LaYRu6B4 (P6/mmm) by DFT (PBEsol) (remark: doubtful: it includes the strain energy of another functional's geometry) → formation energy from the elements -0.44 eV per atom
Li5Mg (P-62m) by DFT (PBE) → formation energy from the elements -0.03 eV per atom